Simulation summary

We ran r2SCAN+rVV10//rev-vdW-DF2 on the surface reaction Si3H8* + Cl* ⟶ SiH3SiH2SiH2* + HCl* over Si-terminated Mo3Si(110) with 8.9 nm⁻² of preadsorbed Cl (1.35 nm² cell) (remark: the same calculation in rev-vdW-DF2 missed its lab check on clean surfaces' barriers; the surface itself rearranges; the layer rearranges into a higher form than its reference, and a lower one may exist; an adsorbed state may be short-lived; the barrier may be too high, as the path starts above the reactants' lowest state) and found that its reverse activation barrier from the separately adsorbed products is 3.36 eV.